First-principles data

At the r2SCAN ΔSCF level, the (Ga_Si + Li_i) complex in quartz (silicon(IV) oxide) (P3221, No. 154) (charge 0, atom: Li with 4 O at 1.91 to 2.00 Å and 1 Si at 2.61 Å, part of the defect) (remark: such values missed their lab check, which had only other elements) shows a core-level Li 1s binding-energy shift (relative to interstitial Li at charge +1) of -1.61 eV, an initial-state part of the Li 1s shift (relative to interstitial Li at charge +1) of -1.54 eV and a final-state (screening) part of the Li 1s shift (relative to interstitial Li at charge +1) of -0.07 eV.

According to HSE06 ΔSCF on r2SCAN geometries, the (Li_Ga + Si_Ga) complex in alpha-gallium mononitride (charge -1, atom: Li with 4 N at 2.01 to 2.13 Å, part of the defect) (remark: such values missed their lab check, which had only other elements) has a core-level Li 1s binding-energy shift (relative to Li on Ga's site at charge -2) of 0.64 eV.

According to PBEsol ΔSCF on r2SCAN geometries, the (Li_Al + O_N) complex in wurtzite aluminium nitride (charge -1, atom: Li with 3 N at 1.98 to 2.01 Å and 1 O at 2.18 Å, part of the defect) (remark: such values missed their lab check, which had only other elements) has a core-level Li 1s binding-energy shift (relative to Li on Al's site at charge -2) of 1.06 eV.